1. one Mn atom on suspended single-layer h-BN with a 21.8° tilt GB made of 5-7 rings, N-N bonded: RPBE on r²SCAN+rVV10 geometries (remark: the same calculation in r2SCAN+rVV10 missed its lab check) binding energy at the most stable site, relative to the free atom (positive = bound) 0.97 eV, saddle-point energy for permeation relative to the free atom 1.19 eV, energy relative to an adatom on the pristine sheet at its deepest site -1.04 eV, saddle-point energy for permeation through the sheet, relative to an adatom on the pristine sheet 1.12 eV
2. rearranged form of α-cristobalite SiO2(101) with NH2, recoil ejection of H from the surface, kick along the outward normal to the H atom, which has 1 H-N bond to the surface and is outermost, 1.63 nm² cell at 0 K, one trajectory after a recoil of 5.469 eV: r²SCAN molecular dynamics potential energy gain after 1.81 fs 2.25 eV, potential energy gain after 4.56 fs 4.37 eV, potential energy gain after 10.46 fs 4.97 eV, potential energy gain after 17.38 fs 5.08 eV, potential energy gain after 26.19 fs 5.08 eV
3. first intermediate (IM1) of the aqueous Si(NH<sub>2</sub>)<sub>3</sub>-NHBH<sub>2</sub> + HF reaction (Si–N cleavage, SiBN cluster model), 3 further explicit waters, etchant at 1 mol/L, associative path; at this point: adduct: ωB97M-V/SMD//B3LYP-D4 Si–N(leaving group) Wiberg bond index 0.66, IAO atomic charge at the Si centre 1.78 e, leaving N atom charge (IAO) -0.93 e, Wiberg bond index of the newly formed Si–F bond 0.48
4. tetragonal TiBaO<sub>3</sub> (P4mm, no. 99), N interstitial (N<sub>i</sub>): DD-RSH-CAM (remark: the perfect host is probably unstable at 0 K) distance between N and its nearest neighbor O in the +3 charge state 1.23 Å, distance between N and its nearest neighbor O in the +2 charge state 1.33 Å, distance between N and its nearest neighbor O in the 0 charge state 1.29 Å, distance between N and its nearest neighbor O in the -1 charge state 1.39 Å
5. clean (100)-oriented TiN surface, reaction MoO2Cl2 → MoO2Cl* + Cl* at a full inhibitor layer of CF3COOH (bound by CF3COOH → C2O2F3* + ½ H2; 5.6 per nm²), 1.78 nm² cell: optB88-vdW//r²SCAN+rVV10 (remark: not checked against measurements) ΔE<sub>r</sub> for forming the adsorbed products from the non-interacting reactants 2.54 eV
6. aqueous SiH(SiH<sub>3</sub>)(OH)-SiH<sub>3</sub> + H<sub>3</sub>O⁺ reaction (acid hydrolysis of the Si–Si bond in a cluster model of silicon), 3 further explicit waters, etchant at 1 mol/L, associative path: DLPNO-CCSD(T)/CBS//B3LYP-D4 plus ωB97M-V/SMD solvation (remark: this method missed its lab check; a structure keeps a stray imaginary mode; probably too high, as the hydronium must stay beside the bond) ΔG(INT) vs. separated reactants (adduct, 25 °C) 49.8 kJ mol⁻¹
7. (111)-oriented SrTiO<sub>3</sub>/LaAlO<sub>3</sub> perovskite superlattice, 3 and 1 cation planes in turn, stress-free, space group P1, pseudocubic axes a ≤ b ≤ c: PBEsol on r²SCAN+rVV10 geometries (remark: not checked against measurements) site-averaged aa component of the O Born effective charge tensor -2.92 e, average Born dynamical charge of O along b -2.94 e, site-averaged BEC of O along c -2.94 e
8. formation of [NbO(H3SiO4)(OH)3(H2O)]⁻ and H2O from [NbO(OH)4(H2O)]⁻ and H4SiO4 in aqueous media, ligand, in any protonation state: silicate: ωB97M-V/SMD//B3LYP-D4 with 12 explicit outer waters plus a DLPNO-CCSD(T) correction found without them (remark: not checked against measurements, and ωB97M-V/SMD's mean absolute error on binding constants is 1.8 log units) log K value for the reaction at 25 °C 2.1
9. layered hexagonal (held flat) Ga0.75Sc0.25N with B on 16.7% of the cation sites, stress-free, one quasi-random Ga28Sc12B8N48 cell: PBEsol (remark: not checked against measurements) a lattice parameter 3.269 Å, unit-cell edge c 4.854 Å
10. gas-phase reaction Zr(NMe2)3(NEtMe) → Zr(NHMe)(NMe2)3 + C2H4: transition-state theory on PBE0-D3(BJ) (remark: not checked against measurements) log10 of the high-pressure-limit rate constant in s⁻¹ at 200 °C -16.5, log10 of the high-pressure-limit rate constant in s⁻¹ at 300 °C -11.3, log10 of the high-pressure-limit rate constant in s⁻¹ at 400 °C -7.7
11. ZrO<sub>2</sub> with the monoclinic P21/c structure, Sb acceptors on 12.5% of the cation sublattice, O-site vacancies (3.12%) providing charge compensation, stress-free, one quasi-random Zr28Sb4O62 cell: PBEsol (remark: not checked against measurements) tr(ε<sub>∞</sub>)/3 5.57
12. amorphous Ga-Zn oxide (Ga:Zn = 2:1), Ga atom (bonded to 5 O; 2.43 Å from the defect) at interstitial H (charge +1; as a hydroxyl; nearest metals Ga at 2.4 Å, Ga at 2.5 Å, Zn at 2.8 Å, Zn at 2.9 Å and Zn at 3.3 Å): HSE06 on r²SCAN geometries (remark: such values missed their lab check; a learned potential made the glass; includes a lasting rearrangement of the glass) ⁷¹Ga NMR quadrupolar coupling parameter C_Q 16.6 MHz
13. NH<sub>2</sub>/NH-terminated amorphous Si<sub>3</sub>N<sub>4</sub> (4.3 NH<sub>2</sub>/nm², 4.3 NH/nm²), reaction Mo(CO)6 → MoC6O6(NH2)* (in which the surface's Si-N bond parts, with what it took from the surface in brackets) at a full inhibitor layer of hexafluoroacetylacetone (enol) (bound by Hhfac + NH2* → C5HO2F6* + NH3; 1.7 per nm²), 1.16 nm² cell, gas at 10 Pa: transition-state theory on rev-vdW-DF2//r²SCAN+rVV10 (remark: not checked against measurements; its edge-sharing tetrahedra may be unusually reactive; one patch of a glass that a learned potential made; the slab has a lower form; with estimated vibrations) decadic logarithm of the rate coefficient in s⁻¹ for reaction out of the adsorbed state at 250 °C -4.4
14. InGaZnO<sub>4</sub> quenched into the amorphous state at 3 K ps⁻¹, O atom (bonded to 3 Ga; 3.99 Å from the defect) at interstitial H (charge +1; as a hydroxyl; nearest metals Ga at 2.5 Å, Ga at 2.6 Å, In at 2.6 Å, In at 2.7 Å and In at 2.7 Å): HSE06 on r²SCAN geometries (remark: such values missed their lab check; a learned potential made the glass) NQCC C_Q for ¹⁷O 5.55 MHz
15. I in place of one Si atom in the top plane of the Si-terminated MnP-type RhSi(011) surface, axes b < a < c, I relaxes off the site: BEEF-vdW on rescaled rev-vdW-DF2 geometries (remark: the same calculation in rev-vdW-DF2 missed its lab check on pure metals) substitution energy of I for Si (I referenced to gas-phase HI minus ½ H<sub>2</sub>, Si to solid Si) -0.26 eV
16. Si(110) surface with its remaining dangling bonds terminated by H, reaction SiH3* + H* → SiH2* + H2(g) (elimination from an adsorbed fragment; the group's H leaves with the other site's H) at two bonded surface atoms (Si-SiH3 and Si-H), 1.25 nm² cell: RPBE//r²SCAN+rVV10 (remark: not checked against measurements; the path's product lies well above the lowest) reverse reaction barrier relative to the adsorbed product state 0.27 eV
17. amorphous indium gallium zinc oxide with an atomic ratio of In:Ga:Zn = 1:1:2, O atom (bonded to 2 Ga and 1 Zn; 3.19 Å from the defect) at interstitial H (charge -1; as a hydroxyl; nearest metals Ga at 2.5 Å, In at 2.7 Å, Ga at 2.8 Å, In at 3.0 Å and Zn at 3.1 Å): r2SCAN (remark: not checked against measurements; a learned potential made the glass; the structure isn't a minimum in HSE06; metals trap two of the electrons, and in HSE06 such forms are almost never as stable as charge +1; includes a lasting rearrangement of the glass; without the cell's charged background, about 0.2 eV higher per unit of positive charge; with the core hole its sign may differ) initial-state contribution to the O 1s binding energy shift from the average over O atoms in the defect-free film 0.17 eV, change in the atom's initial-state O 1s binding energy on introducing the defect -0.03 eV
18. sublimation of crystalline ZnCl<sub>2</sub> as intact molecules, framework structure, space group I-42d, 2 formula units per primitive cell: PBE0-D4//rev-vdW-DF2 (remark: the same calculation in rev-vdW-DF2 missed its lab check on differences between like compounds) vibrationless sublimation energy Δ<sub>sub</sub>E at 0 K 147.0 kJ mol⁻¹, heat of sublimation at 298 K 143.5 kJ mol⁻¹, D4 vdW part of the vibrationless sublimation energy 49.6 kJ mol⁻¹
19. gaseous ZrCl(OH)3⁻, doublet, anion of: chlorotrihydroxozirconium: ωB97X-D3(BJ) (remark: the ion is at best metastable) spin population on each coordinated hydroxide from Hirshfeld analysis 0.02
20. bare W(110), reaction Mo(PhEt)2 → C16H19Mo* + H* (by C-H scission; Mo(PhEt)2 = bis(ethylbenzene)molybdenum) at a full inhibitor layer of acetic acid (bound by AcOH → C2H3O2* + ½ H2; 7.4 per nm²), less one molecule per cell,, 1.48 nm² cell, gas at 10 Pa: transition-state theory on r²SCAN+rVV10 (remark: not checked against measurements; an unconfirmed saddle; assumes that the H is carried off; with estimated vibrations) log10 of the net turnover frequency in s⁻¹ at 150 °C, neglecting competing reactions -15.5, log10 of the net turnover frequency in s⁻¹ at 250 °C, neglecting competing reactions -13.1, log10 of the net turnover frequency in s⁻¹ at 350 °C, neglecting competing reactions -11.5
21. polar orthorhombic HfO<sub>2</sub> whose cation sites are 6.25% Gd and 3.12% Ti, with 1.56% of the O sites vacant to compensate, stress-free, one quasi-random Hf29Gd2TiO63 cell, single domain, axis 1 the long one and 3 along the polarization as counted from fluorite: r2SCAN (remark: not checked against measurements) elastic tensor component C<sub>44</sub> 86 GPa, elastic tensor component C<sub>55</sub> 75 GPa, elastic tensor component C<sub>66</sub> 118 GPa
22. tetragonal SrTiO3 (I4/mcm), Cu on Ti's site, charge -1, spin 1, about C1 symmetry, nucleus: Sr with 12 O at 2.67 to 2.87 Å, 3.34 Å from the atom with the most spin, mean of 6 alike: r²SCAN on HSE06 geometries (remark: some of the distortion may be the host's own) ⁸⁷Sr QCC (eQV_zz/h) -4.72 MHz, integrated spin magnetization in the atom's Voronoi volume -0.002 electrons
23. amorphous In-Ga-Zn oxide (In:Ga:Zn = 2:1:1), O atom (neighbours Ga at 1.89 Å (which has 4 O), In at 2.07 Å (4 O), In at 2.30 Å (6 O); 2.07 Å from the defect) at an O vacancy (charge +2; the missing O was bonded to 4 In; nearest metals In at 2.1 Å, In at 2.2 Å, In at 2.6 Å, In at 2.9 Å and In at 3.5 Å), 1 eV broadening, energy scale calibrated to ZnO's measured peak: r²SCAN with half a core hole (remark: such values missed their lab check; a learned potential made the glass) O K-edge onset energy (σ = 0.25 Mb) 531.12 eV, absorption-weighted mean photon energy ⟨E⟩ at the O K edge from 528 to 548 eV 538.07 eV, oxygen K-edge absorption peak energy (1st of 3 peaks) 533.9 eV, O K-edge XAS peak position (peak 2 of 3) 536.6 eV, O K-edge XANES peak position (peak 3 of 3) 538.9 eV
24. CuAu-I ordered In<sub>0.5</sub>Ga<sub>0.5</sub>As (P-4m2, no. 115), Zn interstitial (Zn<sub>i</sub>), an ordered alloy, in the lowest form on its migration path: HSE06 (remark: a rival form or path lies close; not checked against measurements) P<sub>min</sub> (q = +2, E<sub>F</sub> at VBM), lowest principal value of the elastic dipole tensor P<sub>ij</sub> (P > 0 for expansion) 5.0 eV, elastic dipole tensor, middle principal component, q = +2, E<sub>F</sub> at VBM, positive if the defect expands the lattice 9.4 eV, most positive principal value of the elastic dipole tensor for charge state +2, Fermi level pinned at the VBM (positive for an expansive defect) 9.4 eV
25. reaction SiCl* → Cl* + Si* on Si-terminated tetragonal MoSi2(112) precovered with 4.8 Si per nm², 1.24 nm² cell: harmonic transition-state theory on rev-vdW-DF2 (remark: this method missed its lab check on clean surfaces' barriers; the barrier may be far too high, as the path may not begin at the reactant's lowest pose; the surface itself rearranges; a lower path, on which other bonds change too, may exist) log10 of the rate constant of the forward reaction in s⁻¹ at 200 °C 2.2, log10 of the rate constant of the forward reaction in s⁻¹ at 300 °C 4.1, log10 of the rate constant of the forward reaction in s⁻¹ at 400 °C 5.4
26. Al<sub>2</sub>O<sub>3</sub> (amorphous, 7.2 surface OH per nm²), O atom (in CO2; bonded to C; accepting 2 H bonds from O) of reacted CO2 (turned into CHO3 (with OH from the slab, on Al)), coverage 0.90 per nm²: HSE06 ΔSCF on r²SCAN+rVV10 geometries (remark: not checked against measurements; one small patch, and a learned potential made the glass; the surface is metastable, as it has a lower form; other products may be lower) O 1s XPS chemical shift referenced to the O atom bonded to C in the free CO<sub>2</sub> molecule -4.12 eV
27. Rh (Fm-3m, no. 225), substrate-free layer, 0.76 nm thick, parallel to the (100) plane, 4 atomic layers, 300 K, current along [001]: RPBE on rescaled r²SCAN geometries (remark: not checked against measurements; functionals differ widely on its moments) ballistic conductance per unit width for a Fermi level shift of -0.2 eV 21.6 G₀/nm, ballistic conductance per unit width for a Fermi level shift of -0.1 eV 22.4 G₀/nm, ballistic conductance per unit width for a Fermi level shift of +0.1 eV 19.4 G₀/nm, ballistic conductance per unit width for a Fermi level shift of +0.2 eV 17.1 G₀/nm
28. Ba:ZrO<sub>2</sub> in the antipolar Pbca phase, 3.12 cation% Ba, with compensating V_O on 1.56% of O sites, clamped to the polar phase's (001) plane at +3% biaxial strain, in its own lowest orientation, one quasi-random Zr31BaO63 cell: r2SCAN (remark: not checked against measurements) calculated band-gap energy (counting any defect levels) 4.14 eV
29. gas-phase dissociation ZnH(NEt2)⁺ → Zn(NEt2)⁺ + H: ωB97M-V//ωB97X-D3(BJ) (remark: not checked against measurements) fragmentation energy at 0 K 3.29 eV
30. gas-phase dissociative ionization e⁻ + AuMe(N2) → AuMe⁺ + N2 + 2 e⁻: r²SCAN-D4//ωB97X-D3(BJ) (remark: not checked against measurements) 0 K thermochemical threshold energy 10.21 eV
31. the gas-phase reaction Sn(NH2)4 → Sn(NH2)3 + NH2: a collision-limit estimate on ωB97M-V//PBE0-D3(BJ) (remark: not checked against measurements) upper-bound log10 k(p→∞) at 200 °C, with k in s⁻¹ -15.1, upper-bound log10 k(p→∞) at 300 °C, with k in s⁻¹ -9.2, upper-bound log10 k(p→∞) at 400 °C, with k in s⁻¹ -5.1
32. (001)-oriented SrRuO<sub>3</sub>/P4mm-PbTiO<sub>3</sub>/SrRuO<sub>3</sub> heterostructure with SrO-terminated electrodes under short-circuit boundary conditions, 17 cation planes thick, ending in TiO2, cubic perovskite SrRuO3 strained to fit the film, abrupt single-domain model, with Hf in place of all the outermost cations at its top interface, polarized away from the top interface: TASK on r²SCAN+rVV10 geometries (remark: the same calculation in HSE06 missed its lab check; sensitive to spin; carriers spilled into the film in r2SCAN+rVV10, so barriers and fields reflect a pinned band edge, not the interface) n-type Schottky barrier with polarisation pointing away from the interface 1.25 eV, electron barrier Φ<sub>e</sub> at the interface with positive bound polarization charge -0.39 eV, hole Schottky barrier height with polarization pointing away from the interface 1.23 eV, hole Schottky barrier height with polarization pointing toward the interface 2.87 eV